Computed values

| formula | space group | case | method | remark | result |
|---|---|---|---|---|---|
| tetragonal intermetallic TiVMoMn | #99 | - | r2SCAN + SOC | - | orbital moment μL of Mo for spins parallel to the a axis -0.005 Bohr magnetons; orbital moment μL of Mn for spins parallel to the a axis 0.009 Bohr magnetons |
| rhombohedral intermetallic NiPd | #166 | - | r2SCAN + SOC | - | anisotropy constant K 0.025 MJ/m³; E_MCA 0.0041 meV per magnetic atom |
| monoclinic intermetallic Pd₄Cu₅Au₂ | #12 | 197Au Mössbauer spectroscopy | r²SCAN | - | quadrupole splitting (QS) at the Au site -0.57 mm/s; zz component of the Au electric-field-gradient tensor in its principal axis system -5.24 ×10²¹ V/m²; asymmetry parameter of the electric field gradient at Au 0.38 |
| orthorhombic mercury zinc oxide HgZn₂O₃ | #43 | - | GW (G0W0 from HSE06) | - | calculated energy band gap 1.6 eV |
| tetragonal intermetallic Ti₂MoCo | #123 | - | r2SCAN + SOC | - | anisotropy constant K -0.14 MJ/m³; E_MCA -0.050 meV per magnetic atom |
| interface of AlₓGa₁₋ₓN (x = 0.25) with In₀.₃₁₂₅Al₀.₆₂₅Ga₀.₀₆₂₅N, coherently strained to (101̄0)-oriented GaN | - | - | HSE06 + SOC | this method failed a lab check: barrier for holes | valence band offset of the first layer with respect to the second layer 0.009 eV |
| tetragonal intermetallic VPt₂Au | #123 | - | r²SCAN | - | TCW -402 K |
| tetragonal Ba4 K1 O1 Sb3 | #140 | neutral vacancy on the Ba sublattice, Ba-rich conditions | r2SCAN+rVV10 | ends as K on Ba's site beside a vacancy of K | defect formation energy 4.1 eV |